Simulation summary

TaW5 (Cmmm) was studied in r2SCAN, where its bulk modulus K equals 300 GPa.